Calculated properties

We ran r2SCAN ΔSCF on r2SCAN+rVV10 geometries on a surface Hf atom (bonded to 4 O and 2 F, and to N of the adsorbate; 0.9 Å below the adsorbate-free surface's top heavy atom; one of 2 alike) beside intact adsorbed Hf(NMe2)4 on fluorinated (001) surface of monoclinic HfO<sub>2</sub> with a bridging F coverage of 7.6 nm⁻² (θ = 0.95 nm⁻²) (remark: its lab check passed, but had no case like this; one of several forms of this termination; the surface is metastable, as it has a lower form; less sure for a transition metal in a compound) and found that its XPS chemical shift of Hf 4f7/2 from the substrate component is -0.09 eV, its initial-state term of ΔE<sub>B</sub>(Hf 4f7/2) relative to the substrate line is -0.20 eV and its relaxation contribution to the Hf 4f7/2 chemical shift with respect to the substrate peak is 0.11 eV.